monoclinic Mg₃SeTe₂ [Cc, monoclinic] by PBEsol -> formation energy -0.95 eV atom⁻¹
tetragonal VRu₃Si₂ [P4/mmm, tetragonal] by OFR2 (remark: doubtful: it includes the strain energy of another functional's geometry) -> formation energy -0.52 eV atom⁻¹
U2SbAsSe2 [P21/m] by MS-B86bl (remark: doubtful: it includes the strain energy of another functional's geometry) -> formation energy -0.72 eV atom⁻¹
HfZrTi2S8 [P-1] by r2SCAN+rVV10+SOC (remark: doubtful: it includes the strain energy of another functional's geometry) -> formation energy -1.72 eV atom⁻¹
tetragonal Ir₃Co₄ [I4/mmm, tetragonal] by r2SCAN -> formation energy 0.05 eV atom⁻¹
rhombohedral CsSrCaO₆I [R3, rhombohedral] by PBEsol (remark: doubtful: two programs disagree under PBEsol) -> formation energy -1.84 eV atom⁻¹
HfPd2Cu [P4/mmm] by r2SCAN+rVV10+SOC (remark: doubtful: it includes the strain energy of another functional's geometry) -> formation energy -0.57 eV atom⁻¹
monoclinic Ca₄Cu₂S₅O [C2/m, monoclinic] by r2SCAN -> formation energy -1.71 eV atom⁻¹
tetragonal LaRhP [I4₁md, tetragonal] by PET-MAD-S 1.6 (machine-learned potential) -> formation energy -1.41 eV atom⁻¹
SrCuBi [R3m] by PBEsol -> formation energy -0.47 eV atom⁻¹
MoMn2Ga [Fm-3m] by PBEsol -> formation energy -0.09 eV atom⁻¹
orthorhombic TaV₃Pt₄ [Fmm2, orthorhombic] by MS0 (remark: doubtful: it includes the strain energy of another functional's geometry) -> formation energy -0.71 eV atom⁻¹